compound & system & method & remark & H–F separation for the bond created by the reaction [Å] & H–F Mayer BO (bond made in the reaction) \\
\hline
the product complex of the gas-phase protolysis RhF5I + HI → RhF4I2 + HF & doublet & ωB97X-D3(BJ) & spin-contaminated & 0.99 & 0.78 \\